Computed values

Q: What does harmonic transition-state theory on RPBE//rev-vdW-DF2 give for the reaction Si3H8* → SiH3SiHSiH3* + H* on Ru/Si-terminated CsCl-type RuSi(110) precovered with 7.2 Cl per nm² (0.97 nm² cell) (remark: the barrier may be too high, as the path starts above the reactants' lowest state; the surface itself rearranges; any barrier to entering the layer is left out)?
A: The log10(sr) at 300 °C, with sr the reactive sticking coefficient without blocking by the layer is -13.4.

Task: estimate the harmonic transition-state theory on r²SCAN+rVV10//rev-vdW-DF2 result for the elementary step HCHO* → CH2* + O* on PF3-covered Mo(110) with 3.6 preadsorbed PF3 per nm² (1.12 nm² cell) (remark: the same calculation in rev-vdW-DF2 missed its lab check on clean surfaces' barriers; any barrier to entering the layer is left out).
Answer: log10(sr) at 300 °C, with sr the reactive sticking coefficient without blocking by the layer 0.0